First-principles data

SiO2 (amorphous, surface OH: 4.1 nm⁻²), band of the Hf-N stretch of N bonded to two C and Hf (mixed with the skeletal bend at N bonded to two C and Hf; one mode per cell) at the reacting site after the step O-H* + O-Hf(C5H5)(NMe2)2* → (O)2Hf(C5H5)(NMe2)* + HNMe2 (earlier: HfCp(NMe2)3 binds at O-H and loses NMe2 as HNMe2), 1.5 nm² supercell by PBEsol (remark: such values missed their lab check in r2SCAN+rVV10; one small patch, and a learned potential made the glass; the product may have lower forms; less sure, as it couples to atoms that were held) -> harmonic wavenumber 498 cm-1
clean Si(001)-2×1, band of the rock of PH2 bonded to Si (one mode per cell) at the reacting site after the step PH3(g) → PH2* + H* (at the two atoms of one dimer (bare Si and bare C)), 2.4 nm² cell by PBEsol (remark: the product may have lower forms) -> harmonic wavenumber 659 cm-1